Relaxed structures from a DFT study of N on As's site at the B core of the 90° Shockley partial in BAs (F-43m)

They can include metastable forms and reference structures, such as a clean host or a free molecule. Learned potentials proposed many of the starting structures, and made any amorphous part.

The defect in the dipole's cell (As287B288N), relaxed in r2SCAN:
576
Lattice="16.5858 -16.6472 0.0114 18.557 16.6472 -0.0169 0 0 13.5337" pbc="T T T"
As 13.294 -11.442 0.016
As 19.172 -11.434 0.006
B 15.248 -10.74 0.017
As 9.283 -8.674 0.016
As 15.209 -8.658 0.013
B 17.168 -7.97 0.012
As 17.183 -5.894 0.013
As 22.987 -5.919 0.004
B 24.933 -5.263 0.02
B 7.254 -5.153 0.003
B 13.266 -5.176 0.008
B 19.146 -5.208 0.01
As 24.964 -3.211 0.03
As 13.34 -3.088 0.009
As 19.224 -3.133 0.01
B 21.195 -2.451 0.002
B 3.218 -2.421 0.019
B 15.355 -2.417 0.01
As 15.567 -0.342 0.023
B 17.553 0.348 0.005
B 0.993 0.353 0.028
As 17.784 2.421 0.01
As 30.004 2.378 0.017
As 12.034 2.553 0.014
B 25.824 3.016 0.036
B 19.776 3.118 0.007
B 31.947 3.128 0.01
B 13.979 3.175 0.003
As 25.849 5.136 0.016
As 14.066 5.225 0.008
As 19.884 5.194 0.007
B 27.842 5.848 0.005
B 16.012 5.901 0.005
B 21.869 5.877 0.009
As 10.249 7.977 -0.006
As 16.048 7.962 0.006
As 21.904 7.965 0.006
B 12.188 8.636 0.015
B 17.99 8.66 0.002
B 23.874 8.661 0.009
As 12.181 10.675 0.032
As 17.975 10.731 0.001
As 23.86 10.76 0.001
B 14.103 11.373 -0.004
B 19.913 11.435 0
As 19.84 13.511 -0.002
B 15.941 14.179 -0.007
B 26.906 -2.584 0.109
As 2.993 -0.333 0.059
B 6.738 0.401 0.066
B 11.591 0.568 0.293
As 27.212 -0.588 0.41
B 9.937 0.566 0.981
As 29.492 -0.555 1.546
As 9.321 2.541 1.532
B 10.28 -5.118 1.646
As 10.301 -2.998 1.584
B 7.366 5.967 1.642
As 14.43 -14.214 1.705
B 16.365 -13.502 1.703
As 16.252 -11.432 1.704
As 22.05 -11.408 1.685
B 12.264 -10.782 1.707
B 18.189 -10.739 1.701
As 12.241 -8.67 1.699
As 18.147 -8.668 1.7
As 23.933 -8.651 1.679
B 8.29 -7.956 1.707
B 14.218 -7.971 1.707
B 20.092 -7.985 1.693
B 25.875 -8.004 1.697
As 25.873 -5.976 1.706
As 14.232 -5.876 1.707
As 20.102 -5.913 1.696
As 8.289 -5.827 1.693
B 16.216 -5.198 1.706
B 22.047 -5.223 1.697
As 22.111 -3.155 1.698
As 4.245 -3.097 1.714
As 16.294 -3.117 1.709
B 29.702 -2.581 1.697
B 24.063 -2.493 1.715
B 6.199 -2.355 1.723
B 12.384 -2.352 1.681
B 18.284 -2.432 1.702
As 18.476 -0.357 1.693
As 24.235 -0.409 1.683
B 20.478 0.341 1.669
B 33.236 0.347 1.682
B 14.687 0.364 1.725
As 14.883 2.439 1.701
As 20.736 2.411 1.692
As 3.655 2.453 1.698
B 28.88 2.985 1.705
B 16.85 3.124 1.7
B 22.775 3.077 1.693
B 5.525 3.191 1.652
B 11.17 3.305 1.687
As 28.832 5.123 1.696
As 16.957 5.196 1.698
As 22.855 5.169 1.697
As 11.199 5.308 1.694
B 24.858 5.837 1.717
B 13.136 5.934 1.699
B 18.921 5.891 1.697
As 13.156 7.97 1.706
As 18.962 7.967 1.696
As 24.877 7.959 1.702
B 15.087 8.656 1.698
B 20.921 8.665 1.696
As 15.072 10.711 1.697
As 20.909 10.749 1.694
B 16.993 11.419 1.692
B 22.863 11.462 1.694
As 16.921 13.487 1.686
B 18.832 14.202 1.688
As 18.622 16.293 1.695
B 27.804 -5.321 1.755
As 27.799 -3.293 1.799
As 12.721 -0.281 1.765
B 3.967 0.377 1.763
As 26.74 2.314 1.777
As 6.033 -0.258 1.857
B 26.193 0.284 1.938
As 9.837 -0.238 3.022
B 9.402 -2.297 3.287
As 32.284 -0.382 3.343
B 23.3 0.304 3.345
B 30.242 0.311 3.317
B 8.349 3.277 3.252
As 8.33 5.298 3.314
As 17.35 -14.204 3.404
B 19.259 -13.492 3.407
As 13.293 -11.449 3.397
As 19.163 -11.43 3.398
B 15.251 -10.748 3.398
B 21.082 -10.733 3.392
As 9.28 -8.675 3.398
As 15.212 -8.665 3.396
As 21.046 -8.677 3.39
B 11.252 -7.951 3.385
B 17.172 -7.977 3.395
B 22.973 -7.985 3.378
As 17.185 -5.9 3.394
As 22.973 -5.945 3.387
As 11.257 -5.831 3.367
B 24.914 -5.319 3.392
B 13.254 -5.159 3.398
B 19.149 -5.218 3.392
B 7.307 -5.103 3.396
As 24.928 -3.3 3.398
As 30.642 -3.209 3.408
As 13.308 -3.063 3.406
As 19.224 -3.141 3.39
As 7.295 -2.967 3.389
B 3.199 -2.43 3.399
B 15.338 -2.409 3.405
B 21.185 -2.448 3.386
As 21.346 -0.372 3.372
As 2.974 -0.338 3.412
As 15.545 -0.335 3.441
B 0.999 0.357 3.389
B 11.78 0.395 3.44
B 17.557 0.35 3.41
As 17.784 2.423 3.395
As 23.712 2.364 3.414
As 29.98 2.386 3.377
As 12.017 2.48 3.375
As 6.474 2.554 3.395
B 13.965 3.14 3.394
B 19.78 3.115 3.387
B 31.949 3.118 3.378
As 25.843 5.131 3.434
As 14.056 5.206 3.391
As 19.887 5.194 3.387
B 27.841 5.842 3.395
B 16.005 5.889 3.39
B 21.875 5.879 3.387
B 10.248 5.969 3.378
As 10.25 7.992 3.389
As 16.044 7.953 3.388
As 21.911 7.973 3.385
B 12.193 8.637 3.402
B 17.986 8.654 3.388
B 23.888 8.677 3.389
As 12.188 10.669 3.422
As 17.971 10.727 3.384
As 23.885 10.79 3.383
B 14.102 11.383 3.396
B 19.907 11.429 3.384
As 19.83 13.504 3.379
B 15.941 14.181 3.376
B 26.825 -2.595 3.507
B 25.814 3.01 3.477
B 6.923 0.562 3.687
As 26.514 -0.592 3.81
B 8.564 0.554 4.399
As 24.222 -0.565 4.93
As 9.18 2.519 4.93
As 10.29 -3.006 5.038
B 33.227 0.346 5.048
B 7.374 5.952 5.034
As 14.416 -14.217 5.096
B 16.359 -13.508 5.105
As 16.247 -11.436 5.095
As 22.046 -11.4 5.1
B 12.288 -10.748 5.088
B 18.186 -10.743 5.095
As 12.256 -8.652 5.078
As 18.142 -8.673 5.091
As 23.937 -8.655 5.067
B 8.287 -7.961 5.091
B 14.226 -7.961 5.085
B 20.086 -7.993 5.091
B 25.873 -7.989 5.089
As 25.873 -5.959 5.098
As 14.24 -5.874 5.083
As 20.092 -5.926 5.088
As 8.288 -5.835 5.087
B 27.808 -5.307 5.124
B 16.222 -5.197 5.085
B 22.032 -5.245 5.078
B 10.275 -5.123 5.065
As 22.08 -3.195 5.078
As 4.224 -3.116 5.085
As 16.303 -3.12 5.086
B 24.021 -2.579 5.075
B 29.661 -2.507 5.087
B 6.157 -2.361 5.081
B 18.292 -2.431 5.082
B 12.335 -2.348 5.12
As 18.487 -0.355 5.092
As 29.481 -0.412 5.055
B 20.468 0.346 5.072
B 3.845 0.373 5.119
B 14.566 0.37 5.147
As 14.863 2.438 5.099
As 20.724 2.417 5.084
As 3.652 2.46 5.098
B 16.843 3.119 5.088
B 22.745 3.098 5.084
B 28.961 3.089 5.095
B 5.529 3.21 5.13
B 11.115 3.174 5.063
As 11.169 5.233 5.066
As 16.954 5.194 5.083
As 22.845 5.182 5.084
As 28.883 5.177 5.082
B 13.113 5.898 5.083
B 18.92 5.886 5.08
B 24.844 5.86 5.101
As 13.143 7.948 5.089
As 18.96 7.963 5.079
As 24.871 7.969 5.086
B 15.081 8.637 5.08
B 20.92 8.657 5.078
As 15.073 10.692 5.079
As 20.904 10.74 5.075
B 16.991 11.416 5.076
B 22.855 11.448 5.075
As 16.925 13.49 5.071
B 18.839 14.202 5.073
As 18.636 16.294 5.061
As 27.798 -3.275 5.16
As 5.796 -0.28 5.166
As 12.484 -0.259 5.242
As 26.99 2.35 5.164
B 27.53 0.307 5.325
As 8.668 -0.273 6.4
B 9.136 -2.327 6.661
As 21.425 -0.38 6.729
As 32.358 -0.377 6.748
B 23.478 0.306 6.701
B 30.415 0.305 6.716
As 23.751 2.373 6.745
B 8.345 3.251 6.664
As 8.318 5.279 6.722
As 17.374 -14.206 6.812
B 19.309 -13.495 6.825
As 13.294 -11.441 6.783
As 19.172 -11.432 6.793
B 15.248 -10.74 6.786
B 21.095 -10.748 6.805
As 9.283 -8.674 6.783
As 15.209 -8.658 6.78
As 21.056 -8.677 6.792
B 11.258 -7.96 6.769
B 17.168 -7.97 6.78
B 22.98 -7.966 6.762
As 11.271 -5.851 6.751
As 17.182 -5.893 6.779
As 22.987 -5.919 6.771
B 24.933 -5.263 6.788
B 7.253 -5.157 6.781
B 13.265 -5.175 6.775
B 19.146 -5.208 6.776
As 24.964 -3.211 6.798
As 30.642 -3.226 6.762
As 7.187 -3.058 6.776
As 13.339 -3.087 6.777
As 19.224 -3.133 6.776
B 21.195 -2.45 6.768
B 3.217 -2.422 6.792
B 15.353 -2.417 6.777
As 2.99 -0.332 6.831
As 15.562 -0.342 6.793
B 17.55 0.348 6.773
B 0.993 0.353 6.802
B 6.74 0.394 6.835
As 17.783 2.421 6.778
As 30.004 2.378 6.782
As 12.02 2.552 6.81
B 25.824 3.016 6.801
B 19.775 3.117 6.774
B 31.947 3.128 6.777
B 13.969 3.175 6.787
As 25.849 5.136 6.783
As 14.062 5.223 6.78
As 19.884 5.193 6.774
B 27.842 5.848 6.771
B 10.242 5.942 6.755
B 16.009 5.9 6.775
B 21.868 5.877 6.776
As 10.248 7.973 6.762
As 16.046 7.96 6.775
As 21.904 7.964 6.773
B 12.186 8.634 6.783
B 17.989 8.659 6.771
B 23.873 8.659 6.778
As 12.181 10.673 6.799
As 17.975 10.731 6.769
As 23.859 10.758 6.77
B 14.102 11.371 6.763
B 19.913 11.434 6.768
As 19.84 13.511 6.768
B 15.941 14.178 6.759
B 26.906 -2.584 6.876
As 6.508 2.477 6.858
B 11.581 0.568 7.068
As 27.213 -0.588 7.177
B 9.927 0.561 7.758
As 29.491 -0.556 8.312
As 9.241 2.517 8.33
As 23.931 -8.646 8.446
B 10.28 -5.117 8.418
As 10.3 -2.997 8.358
As 24.235 -0.408 8.449
B 20.479 0.341 8.435
B 7.36 5.979 8.411
As 14.418 -14.215 8.476
B 16.347 -13.503 8.483
As 22.077 -11.45 8.514
As 16.247 -11.431 8.476
B 12.262 -10.782 8.474
B 18.184 -10.735 8.477
As 12.24 -8.67 8.466
As 18.144 -8.664 8.471
B 8.291 -7.959 8.476
B 14.216 -7.97 8.473
B 20.085 -7.968 8.469
B 25.872 -8.006 8.464
As 25.873 -5.978 8.474
As 14.231 -5.875 8.473
As 20.098 -5.903 8.467
As 8.29 -5.831 8.463
B 27.802 -5.322 8.522
B 16.215 -5.197 8.472
B 22.046 -5.22 8.464
As 22.111 -3.153 8.465
As 4.251 -3.083 8.488
As 16.294 -3.116 8.475
B 29.701 -2.583 8.463
B 24.063 -2.492 8.481
B 12.382 -2.352 8.451
B 18.284 -2.431 8.467
B 6.208 -2.317 8.518
As 18.476 -0.356 8.459
As 12.707 -0.281 8.54
B 33.232 0.345 8.45
B 3.96 0.377 8.537
B 14.678 0.363 8.496
As 26.739 2.315 8.542
As 14.883 2.439 8.473
As 20.738 2.41 8.458
As 3.731 2.45 8.545
B 28.877 2.984 8.471
B 16.85 3.124 8.47
B 22.776 3.077 8.459
B 11.112 3.291 8.483
As 28.831 5.122 8.462
As 16.957 5.196 8.466
As 22.856 5.169 8.464
As 11.182 5.294 8.466
B 24.859 5.836 8.484
B 13.124 5.925 8.47
B 18.922 5.891 8.465
As 13.148 7.963 8.474
As 18.963 7.969 8.463
As 24.877 7.959 8.469
B 15.081 8.651 8.466
B 20.924 8.667 8.463
As 15.068 10.706 8.465
As 20.912 10.753 8.461
B 16.99 11.416 8.46
B 22.869 11.47 8.462
As 16.918 13.484 8.453
B 18.828 14.198 8.457
As 18.617 16.288 8.463
As 27.799 -3.294 8.566
As 6.022 -0.188 8.64
B 26.193 0.284 8.704
B 5.703 3.091 8.773
As 9.803 -0.221 9.794
B 22.97 -7.979 10.144
As 11.258 -5.831 10.135
B 9.396 -2.287 10.061
As 21.347 -0.371 10.139
As 32.279 -0.386 10.11
B 23.301 0.305 10.112
B 30.238 0.31 10.083
As 29.972 2.385 10.144
As 12.003 2.479 10.144
B 31.935 3.117 10.144
B 8.02 3.187 10.056
As 8.268 5.255 10.077
B 10.212 5.925 10.144
As 23.888 10.793 10.15
As 19.826 13.501 10.146
B 15.936 14.177 10.143
As 17.34 -14.208 10.171
B 19.246 -13.499 10.175
As 13.288 -11.449 10.164
As 19.164 -11.43 10.165
B 15.244 -10.745 10.165
B 21.083 -10.716 10.159
As 9.281 -8.678 10.165
As 15.208 -8.663 10.163
As 21.042 -8.666 10.157
B 11.252 -7.951 10.153
B 17.167 -7.973 10.162
As 17.183 -5.897 10.161
As 22.973 -5.942 10.154
B 24.914 -5.317 10.158
B 13.254 -5.16 10.165
B 19.145 -5.208 10.159
B 7.309 -5.103 10.163
As 24.928 -3.299 10.165
As 30.638 -3.214 10.175
As 13.308 -3.064 10.174
As 19.223 -3.135 10.157
As 7.304 -2.961 10.157
B 3.192 -2.431 10.166
B 15.339 -2.41 10.171
B 21.186 -2.447 10.153
As 2.966 -0.346 10.177
As 15.546 -0.336 10.207
B 17.558 0.35 10.176
B 0.993 0.354 10.156
B 11.757 0.396 10.216
As 17.789 2.423 10.16
As 23.712 2.364 10.181
N 6.502 2.607 10.182
B 25.814 3.009 10.244
B 13.958 3.139 10.161
B 19.784 3.115 10.153
As 25.843 5.13 10.201
As 14.054 5.204 10.157
As 19.89 5.195 10.154
B 27.841 5.841 10.162
B 16.004 5.887 10.156
B 21.876 5.88 10.154
As 10.228 7.966 10.155
As 16.042 7.952 10.155
As 21.913 7.975 10.152
B 12.177 8.62 10.169
B 17.985 8.654 10.154
B 23.889 8.678 10.156
As 12.18 10.658 10.188
As 17.97 10.725 10.151
B 14.095 11.375 10.163
B 19.906 11.428 10.15
B 26.825 -2.594 10.274
B 6.87 0.888 10.431
As 26.514 -0.591 10.577
B 8.517 0.657 11.131
B 5.698 3.106 11.56
As 24.223 -0.565 11.697
As 9.13 2.564 11.68
As 22.075 -11.446 11.803
As 12.255 -8.653 11.846
As 23.935 -8.65 11.833
B 20.08 -7.978 11.848
B 22.031 -5.243 11.845
B 10.275 -5.122 11.832
As 22.08 -3.194 11.846
As 4.233 -3.098 11.845
As 10.29 -3.001 11.804
B 24.021 -2.578 11.841
B 6.17 -2.319 11.819
As 29.48 -0.412 11.822
B 20.469 0.346 11.839
B 33.223 0.344 11.813
As 3.717 2.452 11.792
B 11.09 3.19 11.808
As 11.164 5.237 11.829
As 16.957 5.195 11.848
B 13.111 5.899 11.847
B 18.923 5.888 11.846
B 7.369 5.965 11.793
As 18.963 7.965 11.845
B 15.079 8.636 11.846
B 20.923 8.661 11.845
As 15.071 10.69 11.845
As 20.909 10.747 11.841
B 16.99 11.415 11.842
B 22.863 11.46 11.84
As 16.922 13.487 11.837
B 18.836 14.199 11.838
As 18.632 16.29 11.826
As 14.403 -14.219 11.857
B 16.338 -13.51 11.859
As 16.241 -11.436 11.857
B 12.286 -10.749 11.855
B 18.18 -10.741 11.854
As 18.139 -8.669 11.854
B 8.289 -7.962 11.857
B 14.225 -7.961 11.852
B 25.87 -7.99 11.855
As 25.873 -5.959 11.863
As 14.24 -5.874 11.851
As 20.089 -5.917 11.851
As 8.29 -5.837 11.851
B 27.806 -5.308 11.891
B 16.221 -5.196 11.852
As 27.797 -3.276 11.926
As 16.304 -3.12 11.854
B 29.66 -2.507 11.854
B 18.292 -2.43 11.85
B 12.336 -2.348 11.886
As 18.489 -0.354 11.859
As 5.799 -0.211 11.898
B 3.836 0.372 11.876
B 14.568 0.369 11.912
As 26.989 2.349 11.932
As 14.872 2.437 11.858
As 20.725 2.417 11.85
B 16.849 3.119 11.85
B 22.746 3.099 11.851
B 28.958 3.088 11.863
As 22.846 5.183 11.851
As 28.882 5.176 11.85
B 24.845 5.86 11.867
As 13.141 7.947 11.855
As 24.872 7.969 11.853
As 12.485 -0.261 12.008
B 27.53 0.307 12.092
As 8.657 -0.245 13.145
B 9.134 -2.311 13.419
B 8.35 3.262 13.439
As 17.37 -14.207 13.536
B 19.303 -13.498 13.524
B 21.096 -10.753 13.517
As 21.056 -8.68 13.526
B 11.258 -7.962 13.535
B 22.98 -7.967 13.526
As 11.272 -5.853 13.517
As 30.642 -3.225 13.53
As 7.188 -3.051 13.523
As 21.425 -0.38 13.497
As 32.358 -0.377 13.515
B 23.478 0.305 13.468
B 30.415 0.305 13.483
As 23.75 2.373 13.513
As 6.509 2.479 13.462
As 8.319 5.288 13.482
B 10.245 5.948 13.52
